Relaxed structures from a DFT study of interstitial H near the interface of SiO2 on 4H-SiC(1-100)

They can include metastable forms and reference structures, such as a clean host or a free molecule. Learned potentials proposed many of the starting structures, and made any amorphous part.

A periodic cell (C80H5O69Si112, charge -1), relaxed in r2SCAN:
266
Lattice="12.3112 0 0 0 10.0772 0 -0.1149 0.7693 25.09" pbc="T T T"
Si 4.533 5.265 0.161
C 7.779 7.085 0.178
C 1.5 7.181 0.238
C 4.614 7.187 0.154
H 3.045 10.031 0.176
Si 10.775 5.135 0.33
Si 7.634 5.201 0.274
Si 1.485 5.289 0.318
C 10.757 7.032 0.369
C 6.033 4.535 1.005
Si 6.092 2.689 1.119
Si 3.037 2.787 1.124
C 9.216 4.503 1.089
Si 3.068 7.76 1.131
Si 6.176 7.771 1.062
Si 9.205 2.69 1.21
Si 12.302 2.653 1.163
C 0.004 4.537 1.177
C 3.037 4.678 1.179
Si 9.223 7.757 1.194
Si 12.289 7.758 1.183
C 3.051 9.629 1.199
C 12.244 9.637 1.194
C 6.173 9.656 1.16
C 9.205 9.653 1.179
H 7.638 5.838 1.938
Si 1.508 0.197 2.042
Si 4.599 0.206 2.025
C 1.537 2.089 2.031
C 4.555 2.097 2.004
Si 7.673 0.196 2.086
Si 10.732 0.187 2.098
C 7.641 2.09 2.059
C 10.755 2.075 2.075
Si 9.106 5.237 2.846
Si 6.214 5.256 2.799
Si 3.07 5.253 2.946
C 3.055 7.144 2.92
C 12.292 7.107 2.944
C 6.122 7.159 2.875
Si 12.276 5.202 2.951
C 9.224 7.134 2.955
Si 1.52 2.718 3.815
Si 4.584 2.735 3.79
Si 7.658 2.704 3.828
Si 10.742 2.726 3.828
C 1.519 4.605 3.838
C 4.618 4.619 3.788
C 7.654 4.563 3.841
C 10.714 4.607 3.805
Si 7.664 7.747 3.806
Si 10.754 7.738 3.838
Si 1.517 7.75 3.82
Si 4.596 7.766 3.792
C 1.505 9.641 3.825
C 7.673 9.636 3.85
C 4.592 9.652 3.812
C 10.746 9.627 3.858
Si 3.051 0.199 4.697
Si 6.125 0.194 4.705
Si 9.211 0.188 4.731
Si 12.284 0.196 4.719
C 3.051 2.094 4.699
C 6.114 2.081 4.692
C 9.209 2.079 4.719
C 12.286 2.092 4.71
Si 1.51 5.23 5.609
Si 4.599 5.231 5.56
Si 7.664 5.22 5.584
Si 10.735 5.227 5.578
C 1.514 7.126 5.61
C 4.596 7.13 5.582
C 7.67 7.119 5.592
C 10.75 7.12 5.615
Si 3.046 2.715 6.466
Si 6.126 2.711 6.453
Si 9.212 2.712 6.486
Si 12.278 2.715 6.479
C 3.058 4.604 6.494
C 6.12 4.598 6.471
C 9.21 4.6 6.491
C 12.27 4.603 6.498
Si -0.03 7.747 6.5
Si 3.06 7.747 6.482
Si 6.136 7.747 6.47
Si 9.208 7.745 6.486
C -0.028 9.636 6.5
C 3.048 9.638 6.482
C 6.133 9.636 6.483
C 9.215 9.634 6.507
C 4.59 2.083 7.33
C 1.499 2.087 7.361
C 7.666 2.084 7.356
C 10.753 2.093 7.4
Si 1.508 10.269 7.373
Si 4.591 10.265 7.352
Si 7.673 10.268 7.368
Si 10.752 10.271 7.394
Si 6.122 5.228 8.231
C 6.145 7.121 8.249
Si 3.056 5.228 8.276
Si 9.211 5.232 8.261
Si 12.263 5.23 8.277
C -0.036 7.124 8.293
C 3.061 7.123 8.276
C 9.212 7.125 8.273
Si 1.488 2.703 9.126
Si 4.594 2.709 9.079
Si 7.664 2.712 9.12
C 7.656 4.6 9.103
Si 4.622 7.736 9.142
C 4.597 9.621 9.126
C 7.681 9.638 9.149
Si 10.752 2.718 9.185
C 1.49 4.593 9.153
C 4.608 4.598 9.173
C 10.73 4.61 9.217
Si 1.514 7.747 9.155
Si 7.676 7.752 9.151
Si 10.731 7.753 9.184
C 1.502 9.635 9.16
C 10.757 9.642 9.18
C 3.053 2.052 9.918
C 6.11 2.074 9.964
C 9.197 2.084 10.026
Si 3.061 10.231 10.009
Si 6.129 10.268 9.995
Si 9.217 10.277 10.047
C -0.014 2.103 10.114
Si -0.023 10.276 10.085
Si 7.648 5.238 10.846
Si 1.484 5.239 10.918
C 1.518 7.13 10.939
C 4.664 7.117 10.935
C 7.681 7.137 10.943
Si 4.647 5.223 10.982
Si 10.719 5.262 11.02
C 10.712 7.155 11
Si 3.036 2.703 11.613
Si 6.068 2.68 11.714
Si 9.209 2.69 11.796
C 3.033 4.591 11.751
C 9.122 4.566 11.78
Si 3.11 7.7 11.779
Si -0.03 7.767 11.814
Si 6.174 7.804 11.835
C 3.074 9.572 11.8
C 6.138 9.678 11.768
C 9.22 9.697 11.843
Si -0.016 2.758 11.929
C 6.207 4.553 11.863
C -0.045 4.654 11.935
Si 9.176 7.82 11.879
C -0.02 9.63 11.888
C 4.516 2.093 12.595
C 7.603 2.119 12.636
C 1.611 2.053 12.653
C 10.734 2.091 12.722
Si 1.567 10.225 12.691
Si 4.592 10.279 12.655
Si 7.648 10.331 12.677
Si 10.76 10.295 12.794
O 8.698 4.946 13.155
O 3.279 6.929 13.238
O 12.241 7.11 13.321
Si 7.154 4.45 13.525
Si 2.987 5.337 13.455
O 6.381 7.498 13.468
O 8.973 7.566 13.516
Si 0.079 5.511 13.619
H 10.665 2.482 13.747
O 7.309 2.838 13.892
O 2.122 2.523 13.957
Si 3.766 2.776 14.127
H 4.626 9.825 14.062
O 1.56 5.248 14.203
O 1.718 9.723 14.227
O 7.609 9.724 14.196
O 4.003 4.404 14.332
Si 7.654 8.093 14.342
O 10.818 9.83 14.37
O 11.376 5.101 14.808
O 6.651 5.123 14.872
O 4.203 2.076 15.492
O 2.788 7.743 15.742
Si 1.755 9.001 15.668
O 7.646 7.814 15.938
Si 11.182 9.41 15.897
O 0.231 8.518 15.966
O 11.019 3.095 16.445
Si 11.326 4.685 16.37
Si 6.106 5.165 16.389
O 5.072 6.415 16.453
O 9.951 8.671 16.608
O 11.512 0.615 16.806
Si 3.984 7.531 16.831
O 2.273 10.098 16.759
Si 4.191 2.841 16.919
O 5.48 3.789 16.965
O 2.947 3.862 17.082
O 0.441 4.933 17.138
O 10.113 5.445 17.1
O 4.621 9.033 17.09
Si 8.5 8.351 17.25
O 7.411 5.275 17.286
Si 11.692 2.038 17.471
O 0.932 2.426 17.713
Si 3.584 10.151 17.727
Si 1.528 3.931 17.835
O 4.163 1.577 17.939
Si 8.791 5.532 18.036
O 7.772 9.639 17.969
O 3.25 7.106 18.216
O 8.674 7.144 18.355
O 11.021 2.16 18.927
O 8.884 4.363 19.172
O 3.191 9.591 19.198
O 1.815 4.341 19.368
Si 8.025 10.201 19.511
Si 3.348 8.01 19.564
O 9.603 9.795 19.607
O 7.891 1.784 19.798
O 4.841 7.77 20.121
Si 8.554 3.251 20.347
O 11.718 8.167 20.324
Si 11.28 2.165 20.53
O 2.105 7.596 20.482
O 7.028 9.304 20.479
Si 10.689 9.375 20.732
Si 1.207 4.346 20.869
O 11.554 0.645 21.024
O 0.2 3.089 20.999
O 0.389 5.743 21.048
O 9.908 2.785 21.111
Si 0.62 7.349 21.071
Si 6.121 8.05 21.073
O 6.938 6.659 21.243
O 7.784 4.176 21.464
O 2.432 4.145 21.937
O 9.698 8.976 21.928
Si 7.799 5.647 22.209
O 9.245 6.435 22.342
O 5.472 8.325 22.516
O 0.617 7.908 22.57
Si 9.375 7.901 23.065
O 2.936 8.96 23.111
Si 2.735 4.514 23.489
Si 4.475 8.916 23.62
O 4.072 5.439 23.725
O 7.326 5.491 23.747
Si 1.409 8.791 23.652
O 0.775 10.307 23.685
O 4.974 10.479 23.73
O 7.651 0.892 23.853
O 10.503 0.86 23.883
O 1.444 5.419 23.902
O 7.996 8.281 23.871
H 10.765 5.523 24.001
O 10.652 8.136 24.042
Si 11.987 1.036 24.569
Si 6.177 1.106 24.554
Si 9.076 1.192 24.599
O 2.861 3.266 24.561
O 5.954 2.71 24.733
O -0.088 2.655 24.768
O 9.092 2.809 24.802

A periodic cell (C80H5O69Si112, charge +1), relaxed in r2SCAN:
266
Lattice="12.3112 0 0 0 10.0772 0 -0.1149 0.7693 25.09" pbc="T T T"
Si 7.529 5.145 0.006
C 4.609 7.179 0.149
Si 10.828 5.13 0.222
Si 4.516 5.268 0.163
C 7.747 7.034 0.201
C 1.497 7.171 0.237
H 3.041 10.022 0.172
Si 1.49 5.282 0.316
C 10.746 7.009 0.366
C 9.147 4.437 0.736
C 6.084 4.562 1.033
Si 6.096 2.676 1.127
Si 3.03 2.772 1.119
Si 3.062 7.757 1.124
Si 6.159 7.762 1.053
Si 9.183 2.632 1.165
Si 12.301 2.636 1.155
C 12.297 4.524 1.179
C 3.039 4.666 1.19
Si 9.213 7.714 1.201
Si 12.289 7.752 1.174
C 3.048 9.624 1.196
C 6.171 9.646 1.156
C 9.193 9.609 1.181
C 12.239 9.629 1.19
H 8.862 5.042 1.627
Si 1.505 0.186 2.042
Si 4.596 0.196 2.021
C 1.531 2.079 2.031
C 4.558 2.094 2.002
Si 7.667 0.175 2.084
Si 10.727 0.171 2.09
C 7.644 2.086 2.06
C 10.735 2.08 2.064
Si -0.011 5.208 2.943
Si 3.056 5.248 2.948
Si 6.117 5.225 2.859
C 3.062 7.135 2.917
C 6.157 7.117 2.856
C 12.292 7.103 2.942
C 9.22 7.126 2.995
Si 9.218 5.33 3.301
Si 1.522 2.704 3.816
Si 4.579 2.707 3.796
Si 7.666 2.685 3.832
Si 10.744 2.678 3.839
C 1.518 4.596 3.843
C 4.604 4.599 3.801
C 7.648 4.586 3.822
Si 1.526 7.747 3.829
Si 4.605 7.752 3.79
Si 7.644 7.757 3.836
C 1.507 9.634 3.823
C 4.602 9.64 3.806
C 10.763 4.578 3.853
Si 10.786 7.758 3.863
C 7.673 9.632 3.85
C 10.745 9.631 3.858
Si -0.017 0.187 4.732
Si 3.055 0.184 4.705
Si 6.124 0.19 4.717
Si 9.21 0.18 4.746
C 3.052 2.082 4.7
C 6.122 2.084 4.692
C 9.207 2.078 4.726
C 12.288 2.084 4.712
Si 1.518 5.228 5.623
Si 4.593 5.229 5.587
Si 7.648 5.233 5.645
C 1.517 7.122 5.611
C 4.604 7.125 5.576
C 7.669 7.121 5.604
C 10.758 7.12 5.625
Si 10.766 5.232 5.663
Si -0.027 2.702 6.497
Si 3.049 2.706 6.478
Si 6.128 2.7 6.471
Si 9.214 2.703 6.51
C -0.023 4.593 6.518
C 3.06 4.597 6.497
C 6.116 4.589 6.48
C 9.211 4.598 6.5
Si -0.016 7.748 6.522
Si 3.064 7.744 6.493
Si 6.13 7.751 6.491
Si 9.213 7.75 6.511
C -0.024 9.634 6.504
C 3.052 9.632 6.483
C 6.135 9.636 6.486
C 9.217 9.634 6.511
C 4.592 2.079 7.335
C 1.504 2.081 7.365
C 7.668 2.083 7.363
C 10.755 2.091 7.405
Si 1.514 10.264 7.388
Si 4.591 10.261 7.367
Si 7.673 10.266 7.386
Si 10.757 10.268 7.41
Si -0.039 5.23 8.309
Si 3.059 5.225 8.293
Si 6.122 5.228 8.258
Si 9.212 5.232 8.293
C -0.031 7.122 8.3
C 3.066 7.12 8.276
C 6.146 7.119 8.254
C 9.215 7.124 8.28
Si 1.493 2.699 9.142
Si 4.596 2.706 9.095
Si 7.666 2.71 9.141
C 7.657 4.598 9.112
C 4.599 9.619 9.13
Si 10.756 2.716 9.204
C 1.498 4.59 9.162
C 4.61 4.595 9.178
C 10.733 4.608 9.225
Si 1.52 7.747 9.17
Si 4.623 7.735 9.157
Si 7.677 7.752 9.168
Si 10.736 7.753 9.201
C 1.506 9.633 9.164
C 7.683 9.637 9.154
C 10.759 9.641 9.184
C 3.057 2.05 9.925
C 6.112 2.073 9.972
C 9.199 2.083 10.034
Si 3.065 10.23 10.023
Si 6.131 10.266 10.01
C -0.011 2.101 10.118
Si -0.019 10.274 10.097
Si 9.219 10.277 10.061
Si 1.49 5.238 10.935
Si 7.648 5.238 10.866
C 1.523 7.129 10.944
C 4.666 7.116 10.939
C 7.683 7.136 10.947
Si 4.65 5.223 11
Si 10.723 5.262 11.04
C 10.715 7.154 11.005
Si 3.04 2.702 11.628
Si 6.069 2.678 11.732
Si 9.212 2.689 11.813
C 3.038 4.59 11.759
C 9.124 4.566 11.792
Si 3.114 7.701 11.791
Si -0.026 7.768 11.825
Si 6.175 7.804 11.844
C 3.077 9.571 11.804
C 6.14 9.677 11.774
C 9.223 9.697 11.847
Si -0.011 2.758 11.942
C 6.208 4.552 11.872
C -0.039 4.653 11.937
Si 9.178 7.821 11.889
C -0.017 9.63 11.888
C 4.518 2.091 12.606
C 7.606 2.118 12.646
C 1.614 2.052 12.66
C 10.738 2.091 12.727
Si 1.569 10.225 12.697
Si 4.593 10.278 12.669
Si 7.65 10.329 12.689
Si 10.764 10.295 12.801
O 8.697 4.946 13.163
O 3.288 6.928 13.243
O 12.242 7.107 13.325
Si 7.154 4.45 13.545
Si 2.994 5.337 13.47
O 6.382 7.489 13.468
O 8.974 7.561 13.517
Si 0.084 5.508 13.627
H 10.67 2.479 13.754
O 7.307 2.835 13.899
O 2.123 2.523 13.96
Si 3.767 2.774 14.144
H 4.627 9.816 14.072
O 1.565 5.25 14.209
O 1.715 9.712 14.222
O 7.609 9.715 14.2
O 4.009 4.402 14.339
Si 7.653 8.085 14.346
O 10.821 9.824 14.367
O 11.375 5.073 14.794
O 6.646 5.124 14.886
O 4.199 2.077 15.509
O 2.787 7.747 15.745
Si 1.75 9.001 15.67
O 7.641 7.8 15.936
Si 11.181 9.41 15.898
O 0.227 8.517 15.967
Si 11.316 4.688 16.366
Si 6.095 5.169 16.405
O 10.989 3.104 16.473
O 5.062 6.419 16.469
O 9.945 8.675 16.597
O 2.266 10.114 16.742
O 11.504 0.62 16.8
Si 3.971 7.533 16.845
Si 4.183 2.844 16.938
O 5.472 3.791 16.98
O 2.938 3.867 17.095
O 0.431 4.939 17.131
O 10.104 5.483 17.058
O 4.602 9.033 17.124
Si 8.497 8.355 17.236
O 7.4 5.282 17.304
Si 11.678 2.037 17.476
O 0.916 2.432 17.716
Si 3.558 10.161 17.732
Si 1.513 3.935 17.832
O 7.761 9.651 17.935
O 4.148 1.58 17.957
Si 8.797 5.554 18.009
O 3.221 7.103 18.223
O 8.675 7.16 18.353
O 11.015 2.13 18.941
O 8.931 4.381 19.141
O 3.117 9.603 19.192
O 1.777 4.342 19.374
Si 7.995 10.231 19.462
Si 3.283 8.027 19.554
O 9.562 9.801 19.614
O 7.878 1.812 19.731
O 4.766 7.815 20.151
Si 8.554 3.258 20.279
O 11.654 8.149 20.359
O 6.969 9.373 20.44
Si 11.253 2.154 20.542
O 2.045 7.599 20.476
Si 10.635 9.371 20.737
Si 1.175 4.332 20.87
O 0.175 3.071 21.029
Si 6.088 8.109 21.019
O 9.873 2.789 21.104
O 0.354 5.725 21.08
O 6.952 6.731 21.11
Si 0.574 7.333 21.074
O 11.497 10.711 21.068
O 7.738 4.192 21.372
O 2.414 4.134 21.938
O 9.624 8.953 21.928
Si 7.727 5.668 22.059
O 9.173 6.393 22.406
O 5.517 8.325 22.52
O 0.591 7.888 22.586
Si 9.337 7.883 23.063
O 2.941 8.925 23.099
Si 2.727 4.49 23.479
O 7.075 5.524 23.557
Si 1.411 8.774 23.633
Si 4.481 8.905 23.593
O 0.794 10.297 23.691
O 4.953 10.477 23.737
O 7.636 0.85 23.844
O 4.071 5.41 23.75
O 10.507 0.808 23.882
O 1.444 5.401 23.915
H 10.928 5.531 23.907
O 7.988 8.271 23.926
O 10.615 8.126 24.043
Si 6.168 1.095 24.541
Si 11.991 1.019 24.554
Si 9.071 1.121 24.573
O 2.855 3.248 24.565
O 5.975 2.709 24.739
O -0.106 2.643 24.764
O 9.087 2.739 24.777

A periodic cell (C80H5O69Si112, charge +1), relaxed in r2SCAN:
266
Lattice="12.3112 0 0 0 10.0772 0 -0.1149 0.7693 25.09" pbc="T T T"
Si 4.517 5.266 0.142
C 4.61 7.176 0.142
C 7.781 6.98 0.212
C 1.488 7.177 0.228
H 3.038 10.03 0.162
Si 1.469 5.293 0.289
Si 10.676 5.2 0.423
C 10.727 7.012 0.557
Si 9.191 2.601 0.989
C 6.102 4.554 0.994
Si 6.167 7.758 1.039
Si 12.274 2.626 1.11
Si 6.104 2.671 1.089
Si 3.024 2.778 1.099
C 12.243 4.53 1.104
Si 3.065 7.763 1.122
C 6.169 9.645 1.147
C 3.023 4.673 1.167
Si 0.003 7.776 1.201
C 3.044 9.63 1.185
C 9.17 9.57 1.215
C 12.242 9.64 1.205
Si 9.166 7.709 1.266
H 9.388 4.893 1.801
Si 1.508 0.202 2.041
Si 4.595 0.2 2.01
C 1.514 2.097 1.999
C 4.56 2.099 1.97
C 7.67 2.122 1.999
C 10.709 2.112 2.017
Si 7.662 0.197 2.079
Si 10.712 0.184 2.088
Si 6.147 5.227 2.841
C 6.174 7.125 2.839
Si 3.061 5.259 2.931
C 3.067 7.146 2.908
Si 12.288 5.223 2.952
C -0.01 7.121 2.953
C 9.225 7.164 3.039
Si 9.242 5.321 3.184
Si 1.518 2.719 3.796
Si 4.587 2.722 3.772
Si 7.681 2.722 3.793
Si 10.741 2.719 3.817
C 1.522 4.609 3.817
C 4.612 4.613 3.772
C 7.657 4.61 3.817
Si 1.536 7.764 3.832
Si 4.617 7.763 3.776
Si 7.657 7.779 3.843
C 1.514 9.651 3.818
C 4.606 9.652 3.794
C 7.668 9.661 3.844
C 10.788 4.608 3.897
Si 10.78 7.781 3.875
C 10.751 9.659 3.856
Si -0.013 0.21 4.725
Si 3.062 0.199 4.695
Si 6.127 0.212 4.707
Si 9.21 0.207 4.738
C 3.056 2.097 4.675
C 6.132 2.104 4.66
C 9.21 2.102 4.704
C 12.288 2.103 4.69
Si 1.52 5.242 5.613
Si 4.604 5.241 5.568
Si 7.658 5.246 5.616
C 1.525 7.136 5.607
C 4.612 7.138 5.562
C 7.672 7.139 5.603
C 10.768 7.139 5.631
Si 10.781 5.246 5.659
Si 6.136 2.72 6.448
Si -0.023 2.723 6.482
Si 3.055 2.721 6.459
Si 9.218 2.726 6.491
C -0.01 4.612 6.524
C 3.068 4.611 6.478
C 6.124 4.607 6.467
C 9.217 4.618 6.492
Si -0.011 7.765 6.519
Si 3.073 7.758 6.483
Si 6.137 7.766 6.483
Si 9.218 7.766 6.505
C 3.059 9.647 6.473
C -0.018 9.652 6.496
C 6.138 9.654 6.476
C 9.221 9.653 6.501
C 1.511 2.096 7.349
C 4.599 2.095 7.315
C 7.673 2.1 7.347
C 10.76 2.108 7.39
Si 1.52 10.28 7.377
Si 4.598 10.277 7.356
Si 7.678 10.283 7.374
Si 10.761 10.286 7.398
Si 6.127 5.242 8.242
C 6.15 7.134 8.246
Si -0.028 5.244 8.303
Si 3.066 5.239 8.28
Si 9.217 5.248 8.279
C -0.024 7.137 8.296
C 3.073 7.133 8.267
C 9.22 7.14 8.274
Si 1.499 2.714 9.128
Si 4.603 2.721 9.078
Si 7.671 2.725 9.125
C 7.662 4.613 9.102
Si 4.63 7.749 9.149
C 4.606 9.633 9.12
C 7.687 9.652 9.144
Si 10.761 2.731 9.189
C 1.508 4.604 9.156
C 4.615 4.609 9.167
C 10.739 4.623 9.216
Si 1.527 7.761 9.162
Si 7.682 7.767 9.159
Si 10.741 7.767 9.193
C 1.513 9.647 9.154
C 10.764 9.656 9.174
C 3.064 2.064 9.912
C 6.117 2.087 9.959
C 9.204 2.098 10.022
Si 3.071 10.244 10.011
Si 6.136 10.28 10
C -0.005 2.114 10.104
Si -0.014 10.286 10.084
Si 9.224 10.291 10.05
Si 1.498 5.25 10.926
Si 7.653 5.252 10.855
C 1.529 7.141 10.938
C 4.672 7.129 10.932
C 7.688 7.15 10.94
Si 4.655 5.236 10.988
Si 10.727 5.274 11.029
C 10.72 7.167 10.997
Si 3.047 2.715 11.615
Si 6.074 2.692 11.719
Si 9.217 2.702 11.801
C 3.045 4.603 11.753
C 9.127 4.579 11.784
Si 3.119 7.713 11.783
Si -0.022 7.777 11.818
Si 6.181 7.817 11.837
C 3.084 9.584 11.791
C 6.145 9.69 11.766
C 9.227 9.71 11.838
Si -0.006 2.769 11.928
C 6.212 4.565 11.863
C -0.034 4.663 11.927
Si 9.183 7.833 11.881
C -0.013 9.64 11.878
C 1.619 2.064 12.646
C 4.523 2.104 12.596
C 7.611 2.131 12.636
C 10.744 2.101 12.716
Si 1.575 10.238 12.679
Si 4.598 10.291 12.658
Si 7.655 10.343 12.68
Si 10.769 10.306 12.79
O 8.698 4.96 13.156
O 3.292 6.94 13.236
O 12.238 7.111 13.318
Si 7.155 4.463 13.535
Si 2.998 5.349 13.462
O 6.389 7.504 13.465
O 8.981 7.576 13.512
Si 0.086 5.511 13.617
H 10.677 2.493 13.741
O 2.127 2.533 13.949
O 7.312 2.849 13.889
Si 3.771 2.784 14.133
H 4.63 9.829 14.061
O 1.568 5.262 14.202
O 1.723 9.722 14.204
O 7.616 9.731 14.194
O 4.009 4.413 14.336
Si 7.662 8.101 14.341
O 10.826 9.831 14.358
O 11.379 5.057 14.784
O 6.645 5.131 14.881
O 4.2 2.084 15.499
Si 1.762 9.011 15.648
O 2.804 7.763 15.733
O 7.656 7.82 15.936
O 0.245 8.516 15.947
Si 11.198 9.405 15.881
Si 11.31 4.673 16.354
Si 6.091 5.173 16.397
O 10.981 3.091 16.489
O 5.069 6.432 16.474
O 9.978 8.655 16.597
O 2.269 10.132 16.717
O 11.519 0.611 16.793
Si 3.975 7.543 16.843
Si 4.174 2.847 16.929
O 5.455 3.804 16.979
O 10.094 5.462 17.046
O 2.917 3.853 17.087
O 0.422 4.933 17.122
O 4.6 9.042 17.143
Si 8.531 8.342 17.236
O 7.393 5.279 17.302
Si 11.664 2.019 17.491
Si 3.543 10.172 17.727
O 0.889 2.435 17.768
Si 1.499 3.937 17.834
O 4.141 1.586 17.955
Si 8.794 5.539 18.003
O 7.846 9.643 17.974
O 3.21 7.109 18.215
O 8.693 7.144 18.35
O 10.971 2.054 18.95
O 8.918 4.371 19.146
O 3.065 9.61 19.177
O 1.769 4.373 19.367
Si 3.263 8.038 19.542
Si 7.998 10.206 19.511
O 7.878 1.786 19.725
O 9.51 9.72 19.847
O 4.737 7.856 20.153
Si 8.523 3.237 20.267
O 11.736 8.178 20.294
Si 11.225 2.147 20.547
O 2.076 7.572 20.507
O 6.932 9.383 20.462
Si 10.714 9.333 20.831
Si 1.158 4.339 20.857
O 0.143 3.088 20.992
O 6.91 6.717 21.003
Si 6.062 8.109 21.011
O 11.497 0.648 21.128
O 9.844 2.793 21.109
O 0.34 5.734 21.092
Si 0.595 7.335 21.07
O 7.626 4.133 21.331
O 2.391 4.127 21.925
Si 7.603 5.627 21.975
O 9.983 8.745 22.155
O 9.118 6.235 22.269
O 5.55 8.295 22.538
O 0.554 7.921 22.579
Si 9.437 7.593 23.079
O 2.948 8.882 23.073
Si 2.707 4.495 23.462
O 6.917 5.638 23.456
Si 1.423 8.773 23.625
Si 4.485 8.884 23.587
O 4.046 5.419 23.728
O 0.823 10.298 23.7
O 4.931 10.462 23.725
O 7.608 10.759 23.831
O 1.419 5.41 23.887
O 10.519 10.638 23.932
O 8.207 8.2 23.97
H 9.229 4.574 24.051
O 10.672 7.192 24.179
Si 6.164 1.06 24.526
O 2.834 3.254 24.544
Si 9.054 0.908 24.569
Si 11.985 0.974 24.562
O 9.101 2.503 24.709
O 12.142 2.609 24.721
O 6.011 2.684 24.699
Si 7.415 5.883 25.006
C 9.092 4.978 25.058
